Computed values

Q: What does HSE06 on r²SCAN geometries give for an H atom (neighbours Zn at 1.72 Å (which has 4 O), Ga at 1.77 Å (4 O); nearest O at 2.58 and 2.64 Å) at an O vacancy holding two H (charge +2; as one H on metal and a hydroxyl; the missing O was bonded to 2 Ga and 1 Zn; nearest metals Ga at 2.0 Å, Zn at 2.1 Å, Ga at 2.5 Å, Ga at 3.1 Å and In at 3.4 Å) in amorphous InGaZnO4 (remark: such values missed their lab check, which had only other elements; a learned potential made the glass)?
A: The quadrupole coupling C_Q of ²H is 0.077 MHz and the field-gradient asymmetry η is 0.02.